* C8H6ClN3O2S4 (P-1): r2SCAN+rVV10 mean Bader effective charge QB of C 0.41 e, mean Bader effective charge QB of H 0.09 e, mean Bader effective charge QB of O -1.25 e, mean Bader effective charge QB of N -1.27 e, mean Bader effective charge QB of S 0.66 e, mean Bader effective charge QB of Cl -0.14 e
* Ag2Au2Sb (P4/mbm): DFT (r2SCAN) average QTAIM atomic volume of Ag 16.7 Å^3, average QTAIM atomic volume of Au 20.8 Å^3, average QTAIM atomic volume of Sb 24.1 Å^3
* La4YMg3 (P4/mmm): DFT (r2SCAN) Y-site Vzz 3.61 ×10²¹ V/m², quadrupole asymmetry parameter for yttrium 0.00
* Cs3YSc2Se6 (C2/m): r2SCAN+rVV10 convex hull distance ΔE_hull 8 meV/atom, cohesive energy of the solid 4.53 eV/atom, ρ 4.88 g/cm³